Within r2SCAN+rVV10, the band of the antisymmetric C-H stretch of CH3 bonded to N (the 3rd highest in wavenumber of 3 such; one mode per cell) at the reacting site after the step O-H* + Hf(NEtMe)4 → O-Hf(NEtMe)3* + HNEtMe on low-cristobalite SiO₂(101) (single-silanol coverage: 4.9 nm⁻²) (cell covering 1.6 square nanometres) (remark: not checked against measurements; the product may have lower forms) is found to have an IIR per cell (E ⊥ surface) of 20 km/mol. Within GGA-PBEsol, the band of the antisymmetric deformation of CH3 bonded to Si (2 modes per cell) at the reacting site after the step SiH3CH3(g) → SiH2CH3* + H* (at two bonded surface atoms (bare Si and bare Si)) on Si(110) surface with all other sites capped by H (cell covering 1.3 square nanometres) (remark: not checked against measurements; the product may have lower forms; rough, from few k-points) is found to have a per-cell infrared absorption intensity summed over x and y in the surface plane of 8.3 km/mol.